Computed values

Task: estimate the HSE06 (relaxed in HSE06) result for N_O in a-InGaZnO4 (cooling rate 3 K/ps) (O site originally coordinated by Zn (1.97 Å) and three In (2.10, 2.27 and 2.45 Å)) (remark: a learned potential made the glass; not checked against measurements, and a related check on crystals missed; one site in one model).
Answer: reaction energy of filling the O vacancy (negative if favourable) (from ½N2, charge 0 when empty and -1 when filled, Fermi level at the conduction band minimum) 0.49 eV and reaction energy of filling the O vacancy (negative if favourable) (from ½N2, charge +2 when empty and -1 when filled, Fermi level at the conduction band minimum) 0.47 eV

Task: estimate the r2SCAN result for substitutional N on the O site in amorphous In-Zn-O (In:Zn = 1:1) (O site, d(O–In) = 2.08, 2.09, 2.26, 2.33 Å in the pristine structure) (remark: a learned potential made the glass; not checked against measurements, and a related check on crystals missed; one site in one model; includes a lasting rearrangement of the glass).
Answer: reaction energy of filling the O vacancy (negative if favourable) (from ½N2, charge +2 when empty and -1 when filled, Fermi level at the conduction band minimum) 2.50 eV

Q: What does DD-PBE0 give for substitutional N on the O site in amorphous Ga-Zn-O (Ga:Zn = 1:2) (O site originally coordinated by two Ga at 1.86 and 1.87 Å and one Zn at 2.00 Å) (remark: a learned potential made the glass; not checked against measurements, and a related check on crystals missed; one site in one model)?
A: The reaction energy of filling the O vacancy (negative if favourable) (from ½N2, charge 0 when empty and -1 when filled, Fermi level at the conduction band minimum) is -1.03 eV and the reaction energy of filling the O vacancy (negative if favourable) (from ½N2, charge +2 when empty and -1 when filled, Fermi level at the conduction band minimum) is -2.72 eV.

Task: estimate the HSE06 result for N on O's site in amorphous In-Ga oxide (In:Ga = 1:1) (at an O site originally bonded to Ga at 1.84 Å, Ga at 1.84 Å, In at 2.18 Å) (remark: a learned potential made the glass; not checked against measurements, and a related check on crystals missed; one site in one model).
Answer: reaction energy of filling the O vacancy (negative if favourable) (from ½N2, charge 0 when empty and -1 when filled, Fermi level at the conduction band minimum) 0.17 eV and reaction energy of filling the O vacancy (negative if favourable) (from ½N2, charge +2 when empty and -1 when filled, Fermi level at the conduction band minimum) 0.45 eV

Task: estimate the HSE06 (relaxed in HSE06) result for F_O in a-In2O3 (at the position of a host O atom formerly bound to In (2.09 Å), In (2.14 Å) and In (2.17 Å)) (remark: a learned potential made the glass; not checked against measurements; one site in one model).
Answer: reaction energy of filling the O vacancy (negative if favourable) (from ½F2, charge +2 when empty and +1 when filled, Fermi level at the conduction band minimum) -3.16 eV

Task: estimate the r2SCAN result for substitutional F on the O site in amorphous In-Ga-O (In:Ga = 1:5) (at the position of a host O atom formerly bound to Ga (1.80 Å), Ga (1.85 Å) and Ga (1.95 Å)) (remark: a learned potential made the glass; not checked against measurements; one site in one model).
Answer: reaction energy of filling the O vacancy (negative if favourable) (from ½F2, charge 0 when empty and +1 when filled, Fermi level at the conduction band minimum) -4.01 eV and reaction energy of filling the O vacancy (negative if favourable) (from ½F2, charge +2 when empty and +1 when filled, Fermi level at the conduction band minimum) -5.48 eV

Q: What does r2SCAN give for F on O's site in amorphous Ga2O3 (at an O site originally bonded to Ga at 1.85 Å, Ga at 1.85 Å, Ga at 1.96 Å) (remark: a learned potential made the glass; not checked against measurements; one site in one model)?
A: The reaction energy of filling the O vacancy (negative if favourable) (from ½F2, charge 0 when empty and +1 when filled, Fermi level at the conduction band minimum) is -4.46 eV and the reaction energy of filling the O vacancy (negative if favourable) (from ½F2, charge +2 when empty and +1 when filled, Fermi level at the conduction band minimum) is -5.24 eV.

Q: What does HSE06 (relaxed in HSE06) give for substitutional N on the O site in amorphous In-Ga-O (In:Ga = 2:1) (O site originally coordinated by two Ga at 1.92 and 1.94 Å and one In at 2.06 Å) (remark: a learned potential made the glass; not checked against measurements, and a related check on crystals missed; one site in one model; the glass itself moved as HSE06 relaxed it)?
A: The reaction energy of filling the O vacancy (negative if favourable) (from ½N2, charge 0 when empty and -1 when filled, Fermi level at the conduction band minimum) is 1.26 eV and the reaction energy of filling the O vacancy (negative if favourable) (from ½N2, charge +2 when empty and -1 when filled, Fermi level at the conduction band minimum) is 2.15 eV.

Task: estimate the HSE06 result for substitutional N on the O site in amorphous In-Zn-O (In:Zn = 2:1) (mean over 3 sites with 4 In around the replaced O) (remark: a learned potential made the glass; not checked against measurements, and a related check on crystals missed; the sites that gave a value needn't be typical).
Answer: reaction energy of filling the O vacancy (negative if favourable) (from ½N2, charge 0 when empty and -1 when filled, Fermi level at the conduction band minimum) 1.68 eV

Q: What does HISS give for substitutional F at the O site in a-InGaZnO with In:Ga:Zn = 5:1:6 (host O site with In/Zn/In/Zn neighbours originally at 2.03/2.05/2.09/2.44 Å) (remark: a learned potential made the glass; not checked against measurements; one site in one model)?
A: The reaction energy of filling the O vacancy (negative if favourable) (from ½F2, charge 0 when empty and +1 when filled, Fermi level at the conduction band minimum) is -4.04 eV and the reaction energy of filling the O vacancy (negative if favourable) (from ½F2, charge +2 when empty and +1 when filled, Fermi level at the conduction band minimum) is -4.78 eV.

Task: estimate the HSE06 (relaxed in HSE06) result for N on O's site in amorphous In-Ga-Zn oxide (In:Ga:Zn = 2:3:1) (at an O site originally bonded to Ga at 1.83 Å, In at 2.01 Å, In at 2.33 Å) (remark: a learned potential made the glass; not checked against measurements, and a related check on crystals missed; one site in one model).
Answer: reaction energy of filling the O vacancy (negative if favourable) (from ½N2, charge 0 when empty and -1 when filled, Fermi level at the conduction band minimum) 0.82 eV and reaction energy of filling the O vacancy (negative if favourable) (from ½N2, charge +2 when empty and -1 when filled, Fermi level at the conduction band minimum) -1.11 eV

Q: What does r2SCAN give for N on O's site in amorphous In-Zn oxide (In:Zn = 1:3) (mean over sites) (remark: a learned potential made the glass; not checked against measurements, and a related check on crystals missed; the sites that gave a value needn't be typical)?
A: The reaction energy of filling the O vacancy (negative if favourable) (from ½N2, charge 0 when empty and -1 when filled, Fermi level at the conduction band minimum) is 0.60 eV and the reaction energy of filling the O vacancy (negative if favourable) (from ½N2, charge +2 when empty and -1 when filled, Fermi level at the conduction band minimum) is 1.42 eV.

Q: What does DD-PBE0 give for substitutional F at the O site in a-InGaZnO with In:Ga:Zn = 1:3:2 (O site originally coordinated by two Ga at 1.82 and 1.88 Å and one Zn at 1.94 Å) (remark: a learned potential made the glass; not checked against measurements; one site in one model)?
A: The reaction energy of filling the O vacancy (negative if favourable) (from ½F2, charge 0 when empty and +1 when filled, Fermi level at the conduction band minimum) is -3.44 eV and the reaction energy of filling the O vacancy (negative if favourable) (from ½F2, charge +2 when empty and +1 when filled, Fermi level at the conduction band minimum) is -5.77 eV.

Task: estimate the HSE06 (relaxed in HSE06) result for substitutional F on the O site in amorphous In-Zn-O (In:Zn = 1:5) (at an O site with original Zn–O bonds of 1.98 and 2.01 Å and In–O bonds of 2.16 and 2.23 Å) (remark: a learned potential made the glass; not checked against measurements; one site in one model).
Answer: reaction energy of filling the O vacancy (negative if favourable) (from ½F2, charge 0 when empty and +1 when filled, Fermi level at the conduction band minimum) -4.62 eV and reaction energy of filling the O vacancy (negative if favourable) (from ½F2, charge +2 when empty and +1 when filled, Fermi level at the conduction band minimum) -4.75 eV

Q: What does HISS give for substitutional Cl on the O site in amorphous Ga-Zn-O (Ga:Zn = 1:5) (O site originally coordinated by Ga (1.84 Å) and three Zn (1.96, 2.06 and 2.15 Å)) (remark: a learned potential made the glass; not checked against measurements; one site in one model)?
A: The reaction energy of filling the O vacancy (negative if favourable) (from ½Cl2, charge 0 when empty and +1 when filled, Fermi level at the conduction band minimum) is -1.52 eV and the reaction energy of filling the O vacancy (negative if favourable) (from ½Cl2, charge +2 when empty and +1 when filled, Fermi level at the conduction band minimum) is -3.92 eV.

Task: estimate the DD-PBE0 result for substitutional N at the O site in a-InGaZnO with In:Ga:Zn = 4:1:1 (O site originally coordinated by Ga (1.98 Å) and three In (2.11, 2.23 and 2.43 Å)) (remark: a learned potential made the glass; not checked against measurements, and a related check on crystals missed; one site in one model).
Answer: reaction energy of filling the O vacancy (negative if favourable) (from ½N2, charge +2 when empty and -1 when filled, Fermi level at the conduction band minimum) 0.49 eV

Q: What does HSE06 give for substitutional N on the O site in amorphous Ga-Zn-O (Ga:Zn = 1:1) (O site originally coordinated by two Ga at 1.84 and 1.89 Å and one Zn at 1.91 Å) (remark: a learned potential made the glass; not checked against measurements, and a related check on crystals missed; one site in one model)?
A: The reaction energy of filling the O vacancy (negative if favourable) (from ½N2, charge 0 when empty and -1 when filled, Fermi level at the conduction band minimum) is -0.55 eV and the reaction energy of filling the O vacancy (negative if favourable) (from ½N2, charge +2 when empty and -1 when filled, Fermi level at the conduction band minimum) is -1.99 eV.

Q: What does HISS give for substitutional Cl at the O site in a-InGaZnO with In:Ga:Zn = 3:1:1 (on O site, pre-defect bond distances to Ga/In/In = 1.83/2.07/2.20 Å) (remark: a learned potential made the glass; not checked against measurements; one site in one model)?
A: The reaction energy of filling the O vacancy (negative if favourable) (from ½Cl2, charge 0 when empty and +1 when filled, Fermi level at the conduction band minimum) is -0.96 eV and the reaction energy of filling the O vacancy (negative if favourable) (from ½Cl2, charge +2 when empty and +1 when filled, Fermi level at the conduction band minimum) is -1.92 eV.

Q: What does HSE06 (relaxed in HSE06) give for substitutional F at the O site in a-InGaZnO with In:Ga:Zn = 10:1:1 (at the position of a host O atom formerly bound to In (2.09 Å), In (2.15 Å) and In (2.18 Å)) (remark: a learned potential made the glass; not checked against measurements; one site in one model)?
A: The reaction energy of filling the O vacancy (negative if favourable) (from ½F2, charge 0 when empty and +1 when filled, Fermi level at the conduction band minimum) is -4.73 eV and the reaction energy of filling the O vacancy (negative if favourable) (from ½F2, charge +2 when empty and +1 when filled, Fermi level at the conduction band minimum) is -4.42 eV.

Task: estimate the DD-PBE0 result for substitutional N on the O site in amorphous In-Ga-O (In:Ga = 1:2) (O site originally coordinated by two Ga at 1.81 and 1.86 Å and one In at 2.06 Å) (remark: a learned potential made the glass; not checked against measurements, and a related check on crystals missed; one site in one model).
Answer: reaction energy of filling the O vacancy (negative if favourable) (from ½N2, charge 0 when empty and -1 when filled, Fermi level at the conduction band minimum) 0.02 eV and reaction energy of filling the O vacancy (negative if favourable) (from ½N2, charge +2 when empty and -1 when filled, Fermi level at the conduction band minimum) -1.92 eV

Q: What does HISS give for substitutional F at the O site in a-InGaZnO with In:Ga:Zn = 1:4:1 (threefold O site in the pristine host, with Ga at 1.91 Å, Zn at 1.92 Å and In at 2.44 Å) (remark: a learned potential made the glass; not checked against measurements; one site in one model)?
A: The reaction energy of filling the O vacancy (negative if favourable) (from ½F2, charge 0 when empty and +1 when filled, Fermi level at the conduction band minimum) is -4.87 eV and the reaction energy of filling the O vacancy (negative if favourable) (from ½F2, charge +2 when empty and +1 when filled, Fermi level at the conduction band minimum) is -5.12 eV.

Task: estimate the HSE06 (relaxed in HSE06) result for substitutional F on the O site in amorphous Ga-Zn-O (Ga:Zn = 5:1) (O site originally coordinated by two Ga at 1.80 and 1.83 Å and one Zn at 2.03 Å) (remark: a learned potential made the glass; not checked against measurements; one site in one model).
Answer: reaction energy of filling the O vacancy (negative if favourable) (from ½F2, charge 0 when empty and +1 when filled, Fermi level at the conduction band minimum) -3.17 eV and reaction energy of filling the O vacancy (negative if favourable) (from ½F2, charge +2 when empty and +1 when filled, Fermi level at the conduction band minimum) -5.12 eV

Q: What does HSE06 (relaxed in HSE06) give for substitutional Cl at the O site in a-InGaZnO with In:Ga:Zn = 3:2:1 (O site originally coordinated by Ga (1.97 Å) and three In (2.12, 2.19 and 2.22 Å)) (remark: a learned potential made the glass; not checked against measurements; one site in one model)?
A: The reaction energy of filling the O vacancy (negative if favourable) (from ½Cl2, charge 0 when empty and +1 when filled, Fermi level at the conduction band minimum) is -1.55 eV and the reaction energy of filling the O vacancy (negative if favourable) (from ½Cl2, charge +2 when empty and +1 when filled, Fermi level at the conduction band minimum) is -1.50 eV.

Task: estimate the HISS result for substitutional N on the O site in amorphous Ga-Zn-O (Ga:Zn = 2:1) (O site originally coordinated by two Ga at 1.81 and 1.88 Å and one Zn at 1.99 Å) (remark: a learned potential made the glass; not checked against measurements, and a related check on crystals missed; one site in one model).
Answer: reaction energy of filling the O vacancy (negative if favourable) (from ½N2, charge 0 when empty and -1 when filled, Fermi level at the conduction band minimum) -0.66 eV and reaction energy of filling the O vacancy (negative if favourable) (from ½N2, charge +2 when empty and -1 when filled, Fermi level at the conduction band minimum) -1.47 eV

Task: estimate the DD-PBE0 result for N on O's site in amorphous In-Ga-Zn oxide (In:Ga:Zn = 1:1:4) (at an O site originally bonded to Ga at 1.82 Å, Zn at 1.89 Å, Zn at 1.92 Å) (remark: a learned potential made the glass; not checked against measurements, and a related check on crystals missed; one site in one model).
Answer: reaction energy of filling the O vacancy (negative if favourable) (from ½N2, charge 0 when empty and -1 when filled, Fermi level at the conduction band minimum) 0.34 eV and reaction energy of filling the O vacancy (negative if favourable) (from ½N2, charge +2 when empty and -1 when filled, Fermi level at the conduction band minimum) -1.11 eV

Task: estimate the DD-PBE0 result for N on O's site in amorphous In-Ga-Zn oxide (In:Ga:Zn = 2:1:1) (at an O site originally bonded to Ga at 1.86 Å, Ga at 1.90 Å, In at 2.05 Å) (remark: a learned potential made the glass; not checked against measurements, and a related check on crystals missed; one site in one model).
Answer: reaction energy of filling the O vacancy (negative if favourable) (from ½N2, charge 0 when empty and -1 when filled, Fermi level at the conduction band minimum) 0.41 eV and reaction energy of filling the O vacancy (negative if favourable) (from ½N2, charge +2 when empty and -1 when filled, Fermi level at the conduction band minimum) -0.30 eV

Task: estimate the DD-PBE0 result for substitutional Cl on the O site in amorphous In-Zn-O (In:Zn = 1:2) (averaged across sites) (remark: a learned potential made the glass; not checked against measurements; the sites that gave a value needn't be typical).
Answer: reaction energy of filling the O vacancy (negative if favourable) (from ½Cl2, charge 0 when empty and +1 when filled, Fermi level at the conduction band minimum) -1.38 eV and reaction energy of filling the O vacancy (negative if favourable) (from ½Cl2, charge +2 when empty and +1 when filled, Fermi level at the conduction band minimum) -1.94 eV